{"formula": "solid solution of 12 mol% AlSb in GaSb, Mg-doped at a level of 10^19.8 cm⁻³, after growth at 700 °C with anion share 1", "xc": "VASP (PBEsol with hybrid band edges)", "remark": "in holes, at the solubility limit", "log10 of the doping limit per cm³": 19.46}
{"formula": "F|Ge1Si1Ge2|H at +1.2% strain with 15×10¹² electrons per cm²", "xc": "Our DFT code (LDA, rigid bands)", "Stark shift of the gap [meV]": -29}
{"formula": "Ga₂SeTe₂(010)", "sg": "Imm2", "xc": "r2SCAN+rVV10", "semilocal ionisation energy [eV]": 5.50, "semilocal electron affinity [eV]": 4.24}
{"formula": "Cl₄LiNbO(001)", "sg": "C2", "xc": "band alignment in G0W0 (on r2SCAN's bands)", "ionisation energy by G0W0 [eV]": 10.12, "electron affinity by G0W0 at the most stable face [eV]": 5.40}
{"formula": "Al-doped Ge with a doping level of 10^20 cm⁻³ and a growth temperature of 850 °C", "xc": "VASP (PBEsol)", "remark": "an upper limit", "log10 of the compensating charge per cm³": 12}
{"formula": "F₄SrTl₂", "sg": "I4/mmm", "xc": "hybrid DFT (HSE06)", "calculated least direct gap [eV]": 4.66}
{"formula": "NiO/MgO/NiO/Ag(100) under 0.7% tensile strain", "xc": "VASP (PBE+U)", "work function [eV]": 3.57, "ordering energy [meV]": 66.0, "work of separation [J/m²]": 0.487}
{"formula": "CHfLu₃N₃", "sg": "R3m", "xc": "DFT (r2SCAN)", "bulk modulus [GPa]": 195}